Simulation summary

1. α-PbO2-type TiO2 with 4 Al for Ti and 4 Sb for Ti in 8 formula units, lowest arrangement found, stress-free, space group P2/c: r2SCAN+rVV10 (remark: not checked against measurements; the α-PbO2-type cell's phonons weren't tested) mean bond length of Al 1.904 Å, effective coordination number of Al 6, mean bond length of Sb 1.986 Å, effective coordination number of Sb 5.9
2. RuAl in Pm-3m, Mg migration by the vacancy mechanism, on Al's site, paired with a vacancy of Al: PBEsol on r2SCAN geometries (remark: the same calculation in r2SCAN missed its lab check; a structure wasn't relaxed in its final electronic state; an upper bound; the vacancy wasn't relaxed in its final electronic state) activation energy of diffusion at a fixed vacancy concentration 3.16 eV
3. the reaction Si3H8* → SiH3SiH2SiH2* + H* on Si/Ti-terminated C54-TiSi2(131) (axes a < b < c): harmonic transition-state theory on optB88-vdW//rev-vdW-DF2 (remark: the same calculation in rev-vdW-DF2 missed its lab check on barriers; a bond is so stretched that an adsorbate may be little more than its pieces; it probably has a faster way to split) log10 of the backward rate constant in s⁻¹ (300 °C, per site at unit coverages) 6.9
4. Si(100)-(2×1) slab, one OH plus one H per dimer, every OH on the same row side, after Cl substitution of 3.4 OH per square nanometre, reaction OH(surface) + HCl(g) → Cl(surface) + H2O(g), in-plane supercell area: 1.18 nm2: rev-vdW-DF2//r2SCAN+rVV10 (remark: r2SCAN+rVV10 missed its lab check on metals) mean reaction energy (from zero up to this coverage) -0.20 eV, mean reaction energy (from 2.5 per nm² up to this coverage) -0.19 eV
5. intergranular diffusion of oxygen along the Σ3(112)[1-10] symmetrical tilt boundary of bcc molybdenum: DFT (PBEsol) (remark: the same calculation in r2SCAN missed its lab check) energy of the substitutional O above the most stable state of O there 1.47 eV, energy of the interstitial O above the most stable state of O there 0.00 eV
6. gas-phase reaction Ti(NMe2)3(O2CH) → TiH(NMe2)3 + CO2: PBE0-D3(BJ) magnitude of the transition state's imaginary frequency 264 cm-1, C-H distance in the transition state (breaking bond) 1.867 Å, Ti-O distance in the transition state (breaking bond) 2.580 Å, Ti-H distance in the transition state (forming bond) 1.787 Å
7. gaseous Ti(C13H14Si)(NMe2)2 (C13H14Si has SMILES c1c[cH-]c([Si]2(c3cc[cH-]c3)CCC2)c1), from the crystal with space group P-1, 2 formula units per primitive cell, hypothetical packing copied from the Zr analogue: r2SCAN on geometries relaxed in each spin energy of the S = 1 state relative to the S = 0 state 125 kJ/mol
8. bare amorphous InGaZnO4, C atom (bonded to 2 H and C, and to Ga of the surface) of intact adsorbed C2H4, coverage 0.86 per nm²: HSE06 ΔSCF on r2SCAN+rVV10 geometries (remark: not checked against measurements; one small patch, and a learned potential made the glass; a bond of the surface opens) core-level C 1s binding-energy shift (relative to C bonded to 2 H and C in gaseous C2H4) -1.30 eV
9. a-SiO2 with an OH site density of 4.1 sites/nm², reaction C8H11O2Si* + H* → C6H6 + C2H6O2Si* at a full inhibitor layer of trimethoxy(phenyl)silane (bound by SiPh(OMe)3 + H* → SiC8H11O2* + CH4O; 2.1 per nm²), 1.45 nm² periodic slab model: transition-state theory on HSE06-D3(BJ)//r2SCAN+rVV10 (remark: r2SCAN+rVV10 missed its lab check on layers' densities and losses; one patch of a glass that a learned potential made; the slab has a lower form) Arrhenius activation energy of the forward reaction (250 °C) 1.92 eV, log10 of the rate constant of the forward reaction in s⁻¹ (250 °C) -6.0, log10 of the reverse rate constant in s⁻¹ (250 °C) -15.4, Arrhenius activation energy of desorption of the gaseous product (250 °C) 0.40 eV, log10 of the rate constant of desorption of the gaseous product in s⁻¹ (250 °C) 11.1
10. SiO2/Si0.75Ge0.25(110) interface with the Si0.75Ge0.25 strained to Si, Si dangling bond (backed by three Si, a centre of the Pb family) near the interface, 0.9 Å into the Si0.75Ge0.25 from interface 1, total charge 0, reaction: Si• + HCl → Si-Cl + H: RPBE (remark: one path at one site in one model; the released atom ends up bonded, not free; not checked against measurements) forward barrier 0.21 eV
11. gas-phase electron-impact dissociative ionization e + GeOF2 → GeF2⁺ + O + 2e: PBE0-D3(BJ)//ωB97X-D3(BJ) (remark: not checked against measurements) thermochemical threshold energy at 0 K 14.23 eV
12. [1-10]-axis (221) symmetric tilt GB in rutile-structured TiO2: DFT (PBEsol) (remark: from thin grains and few k-points, so it can be tenths of an eV off; the two grains' band edges are offset, which narrows the gap; may depend on the cell's size) highest occupied level relative to the bulk valence band maximum -0.18 eV, lowest empty level relative to the bulk conduction band minimum 0.11 eV
13. electron attachment to an isolated SeCl(NH2) molecule with dissociation into neutral SeCl and the NH2⁻ anion: ωB97M-V//ωB97X-D3(BJ) (remark: not checked against measurements) thermochemical threshold energy at 0 K 1.91 eV
14. clean monoclinic HfO2(-111) slab, surface O atom (bonded to H and 2 Hf; donating an H bond to O; 0.1 Å above the adsorbate-free surface's top heavy atom) beside reacted H2O (split into OH (on Hf) and H (on O)), surface concentration Γ = 0.76 nm⁻²: r2SCAN on r2SCAN+rVV10 geometries (remark: other products may be lower) Bader charge of O (ground state) -1.36 e, Bader charge of O (with the core hole, counting its charge) -0.83 e
15. gas-phase dissociative ionization e⁻ + GaBr3(NCMe) → GaBr3⁺ + MeCN + 2 e⁻, NCMe: acetonitrile: PBE0-D3(BJ)//ωB97X-D3(BJ) (remark: not checked against measurements) thermochemical threshold energy at 0 K 11.04 eV
16. the reaction 2 Ni(Me-amd)2(g) + SiH2Cl2(g) → Ni2Si(s) + 3 HMe-amd(g) + CH3NCCH2(g) + HCN(g) + 2 HCl(g), HMe-amd: N,N'-dimethylacetamidine, Me-amd: N,N'-dimethylacetamidinate: r2SCAN+rVV10//rev-vdW-DF2 (remark: this method missed its lab check, putting depositions too far uphill) electronic reaction energy 1.20 eV, reaction free energy with each gas at 1 bar (200 °C) -1.84 eV, reaction free energy with each gas at 1 bar (300 °C) -2.43 eV, reaction free energy with each gas at 1 bar (400 °C) -3.02 eV
17. bixbyite In2O3 in Ia-3, interstitial H, charge +1, C1 symmetry, local vibrational mode: the 4th highest of 4, mostly of atoms other than the defect's H, in a phonon gap: DFT (r2SCAN) (remark: its lab check passed, but had no case like this) harmonic wavenumber 282 cm-1, harmonic wavenumber (¹⁸O in place of ¹⁶O at an O 0.99 Å from the defect's H) 272 cm-1
18. bare Rh(111) surface, O atom (in O2; bonded to O, and to Rh of the surface) of reacted O3 (split into O (on Rh) and O2 (on Rh)), surface concentration Γ = 1.01 nm⁻²: r2SCAN+rVV10 (remark: other products may be lower) bond length O-O 1.41 Å, bond length O-Rh (to the surface) 1.96 Å, height above the adsorbate-free surface's top heavy atom 1.9 Å
19. bare monoclinic ZrO2(-111), N atom (in C2H6N; bonded to 2 C, and to Zr of the surface) of the adsorbed product of the step Hf(NMe2)4 → Hf(NMe2)3* + NMe2*, coverage 0.75 per nm²: r2SCAN ΔSCF on r2SCAN+rVV10 geometries (remark: its lab check passed, but had no case like this; the product may have lower forms) core-level N 1s binding energy (from the vacuum level of the adsorbate-free surface, calibrated to one measured line) 401.95 eV
20. gas-phase reaction Y(tfac)3 → Y(tfac)2 + tfac, tfac: trifluoroacetylacetonato: PBE0-D3(BJ) (remark: not checked against measurements; the functionals disagree widely) bond dissociation enthalpy at 298 K 467.4 kJ/mol, reaction entropy at 298 K and 1 bar 200 J/(mol K)
21. the gas-phase ion-pair formation e⁻ + GeMe3(SiH3) → GeMe3⁺ + SiH3⁻ + e⁻: r2SCAN-D4//ωB97X-D3(BJ) (remark: not checked against measurements) thermochemical threshold energy at 0 K 8.05 eV
22. amorphous WO3 surface bearing 4.1 OH groups per square nanometer, a model of the native oxide on W metal, reaction Ru(tmm)(CO)3 → Ru(tmm)(CO)2* + CO (Ru(tmm)(CO)3 = tricarbonyl(trimethylenemethane)ruthenium) at a full inhibitor layer of butylphosphonic acid (bound by BuPO3H2 + OH* → PC4H10O3* + H2O; 1.4 per nm²), 1.46 nm² periodic slab model: HSE06-D3(BJ)//r2SCAN+rVV10 (remark: not checked against measurements; an unconfirmed saddle; one patch of a glass that a learned potential made) transition-state energy (relative to the separated reactants) 0.97 eV, activation barrier (from the adsorbed state) 1.80 eV, shift of the transition-state energy by the inhibitor (inhibited less uninhibited surface, each at its best site) -0.08 eV
23. gaseous nPrOH, name: 1-propanol: ωB97M-V//ωB97X-D3(BJ) change in the cation's energy on relaxing from the neutral's geometry -0.68 eV
24. Pca2_1 Hf0.5Zr0.5O2 (011) slab in vacuum (8 cation layers), polar axis c, Hf and Zr in alternate planes, with 1 × (3 O replaced by 2 N) on each face per 37 Å² cell: r2SCAN+rVV10 (remark: not checked against measurements) change from the bulk in the spacing between cation layers 7 and 8 (counted from the polarization's positive face) -8.1 %
25. trigonal Cu2Al3 in P-3m1, off-stoichiometric, +0.2 at.% Al: r2SCAN + dilute-defect thermodynamics (remark: this method missed its lab check on diffusion in compounds; a lower path may exist) effective activation energy at 300 °C of diffusion by the Cu vacancy, formation plus migration (along c) 2.22 eV, effective activation energy at 300 °C of diffusion by the Al antisite-vacancy pair, formation plus migration (along c) 3.01 eV, effective activation energy at 300 °C of diffusion by the Cu antisite-vacancy pair, formation plus migration (along c) 1.94 eV, effective activation energy at 300 °C of diffusion by the divacancy, formation plus migration (along c) 1.48 eV, effective activation energy at 300 °C of diffusion by the Cu interstitial, formation plus migration (along c) 2.45 eV
26. antipolar Pbca phase of ZrO2 with Cd substituted on 9.38% of the cation sites and 4.69% of the O sites vacant for charge compensation, zero stress, one Zr29Cd3O61 special quasirandom structure (SQS): HSE06 on r2SCAN+rVV10 geometries (remark: not checked against measurements; the polar phase is strongly distorted) energy relative to the polar Pca21 phase -19.2 meV per formula unit
27. HfO2 in the polar orthorhombic Pca2_1 structure with Y replacing 12.5% and Si replacing 6.25% of the cations, charge-balanced by vacancies on 3.12% of the O sites, cell and ions relaxed to zero stress, single Hf26Y4Si2O62 SQS cell, single-domain state, 1 along the long axis, 3 along P measured from the fluorite phase: r2SCAN+rVV10 (remark: not checked against measurements; the polar phase is strongly distorted; functionals disagree widely) piezoelectric constant d33 -2.7 pm/V, piezoelectric constant d33,f of a clamped film (along c) -4.80 pm/V
28. a-MoO3 with 4.1 OH/nm² (Mo native oxide model), ethanol adsorbed, 1.46 nm² periodic slab model: rev-vdW-DF2//r2SCAN+rVV10 (remark: not checked against measurements; one patch of a glass that a learned potential made) molecular adsorption energy (negative if bound) -1.10 eV
29. Si-terminated PtSi(011) surface with one Si atom at 1.9 Å depth replaced by Pt, shortest axis b, longest axis c: rev-vdW-DF2 height of Pt above the clean surface's top atoms -2.01 Å, displacement of Pt from the lattice site 0.30 Å, distance from Pt to the nearest Si 2.36 Å, distance from Pt to the nearest Pt 2.65 Å, Bader charge of Pt -0.66 e, largest displacement of a host atom 0.52 Å
30. polar orthorhombic (Pca21) HfO2 with Cd on 3.12% of the cation sites and compensating vacancies on 1.56% of the O sites, stress-free, one quasi-random Hf31CdO63 cell, uniform polarization reversal with the polar and spacer layers swapping roles: DFT (r2SCAN) (remark: not checked against measurements) energy of the reversed state relative to the start, with the dopants left in place 14.6 meV per formula unit, spontaneous polarization (half the charge switched along c) 49.2 μC/cm²
31. H-passivated Si0.5Ge0.5(001)-2×1, except at the reaction site, reaction SiHCl3(g) → SiHCl2* + Cl* (dissociative adsorption) at the two atoms of one dimer (bare Si and bare Si), 2.46 nm² simulation cell: transition-state theory on r2SCAN+rVV10 (remark: this method missed its lab check on barriers; one random arrangement of the alloy) log10 of the rate of crossing the barrier in s⁻¹ (from the gas at 1 Torr, per free site, 400 °C) 1.6, log10 of the rate of crossing the barrier in s⁻¹ (from the gas at 1 Torr, per free site, 600 °C) 1.6, log10 of the rate of crossing the barrier in s⁻¹ (from the gas at 1 Torr, per free site, 800 °C) 1.6, log10 of the rate of crossing the barrier in s⁻¹ (from the gas at 1 Torr, per free site, 1000 °C) 1.7, log10 of the rate constant of crossing the barrier in s⁻¹ (from the adsorbed state, 400 °C) 9.9, log10 of the rate constant of crossing the barrier in s⁻¹ (from the adsorbed state, 600 °C) 10.4
32. the gas-phase ion-pair formation e⁻ + IrCp(CO)(OH2) → Ir(CO)(OH2)⁺ + Cp⁻ + e⁻: ωB97M-V//ωB97X-D3(BJ) (remark: not checked against measurements) thermochemical threshold energy at 0 K 8.60 eV